Simulation summary

- Cu3ScO6 (Cmmm, orthorhombic): r²SCAN+U V/N 10 A^3/atom
- tau-Co21Al2B6: G0W0 from PBEsol τe at 2 eV (G₀W₀, PBEsol starting point) 3.1 fs, electron λ_inel (2 eV, G₀W₀ on PBEsol) 1.0 nm, electron λ_inel (5 eV, G₀W₀ on PBEsol) 0.5 nm, G0W0/PBEsol hot-hole lifetime at 2 eV 2.0 fs, PBEsol+G₀W₀ inelastic mean free path (IMFP) of 2 eV holes 0.2 nm, majority-to-minority electron IMFP ratio λ↑/λ↓ at 2 eV from G₀W₀ with a PBEsol starting point 4.2